Simulation summary

formula	space group	method	result
triclinic Na2CuInF8	P-1, #2	HSE06	theoretical minimum vertical gap between the valence and conduction bands 3.15 eV; theoretical Eg (with SOC) 3.08 eV
tetragonal Na2FeNiAs2	P-4m2, #115	HSE06	theoretical VBM–CBM gap 0.1 eV
triclinic C28H24CoN6O8	P-1, #2	r2SCAN+rVV10	electron m* at 3° relative to [101] 8.7 m₀; electron m* at 12° relative to [10−1] 46 m₀
monoclinic Sc2Zr4C3S3	C2/c, #15	r2SCAN	scandium 3d occupation number per atom 1.8; DOS-weighted average of E − EF over occupied Sc 3d states -3.12 eV; zirconium 4d occupation number per atom 2.9; carbon 2p occupation number per atom 3.4; DOS-weighted average of E − EF over occupied C 2p states -2.94 eV; sulfur 3p occupation number per atom 4.7
tetragonal CaPd4Ga8	I4/mmm, #139	r2SCAN	resistivity × MFP, worst axis 21.9 ×10⁻¹⁶ Ω m²
CsLiSrCl4	P21/m	r2SCAN+rVV10	ΔE_hull 28 meV per atom; E_coh 3.89 eV atom⁻¹; mass density 3.07 g/cm^3
triclinic Ge2MoF8	P-1, #2	r2SCAN+U+rVV10	electron m* at 4° relative to [110] 5.3 m₀; me* at 7° from the ab-plane normal 8.6 m₀; electron m* at 6° relative to [1−10] 30 m₀
trigonal CsBaUCl6	P-31c, #163	r2SCAN+U	ΔE_hull 63 meV per atom; mass density 3.21 g/cm^3
Li3PaPu2S6	C2/m	r2SCAN	mean Bader atomic volume of lithium 4.0 Å3; mean Bader atomic volume of protactinium 20.0 Å3; mean Bader atomic volume of plutonium 20.8 Å3; mean Bader atomic volume of sulfur 30.7 Å3
tetragonal La2NiAl7	I4_1md, #109	r2SCAN	resistivity × MFP, worst axis 40.1 ×10⁻¹⁶ Ω m²
hexagonal Ba10Ge7O3	P-6m2, #187	r2SCAN	atomic volume 31 Å³ per atom
4Hc-TaSe2	P6_3mc, #186	r2SCAN+rVV10	magnetization M 0.3 μB/atom
triclinic KCu7S4	P1, #1	r2SCAN shifted to the HSE06 gap	theoretical energy difference ΔE (absorption onset minus band gap) 0.04 eV; photon energy hν at the 10 per micron onset of direct absorption 2.45 eV; direct absorption coefficient at 589 nm 5.1 per μm; limiting efficiency of a 0.5-micrometre-thick solar cell based on the direct absorption spectrum 30.6 %
monoclinic MnRh2TeO8	P2/m, #10	r2SCAN+U	mass density 6.72 g/cm^3
orthorhombic IrZn5	Cmmm, #65	r2SCAN	absorption cross section per particle volume (C_abs/V) for a small sphere immersed in water, 400 to 700 nm 17 μm²/μm³; absorption cross section per particle volume (C_abs/V) for a small sphere immersed in water, 700 to 1350 nm 4.1 μm²/μm³
tetragonal SrCoZnP	P4/nmm, #129	r2SCAN+rVV10	zz component of the Sr electric-field-gradient tensor in its principal axis system -6.16 ×10²¹ V/m²; (Vxx − Vyy)/Vzz at the Sr site 0.00; Sr quadrupolar coupling magnitude 45.4 MHz; highest NQR transition frequency for Sr 7.57 MHz; zz component of the Co electric-field-gradient tensor in its principal axis system -1.54 ×10²¹ V/m²; (Vxx − Vyy)/Vzz at the Co site 0.00